Simulation summary

C4H4I2 (P-1) was studied in r2SCAN+rVV10, where its computed E$_{gap}$ equals 2.75 eV.